Computed values

[DFT (PBEsol)] ZrPdNiSn in F-43m, Nb substituting for Zr, 1 in 8: density of states within about 0.4 eV of the Fermi level = 0.500 states/eV per atom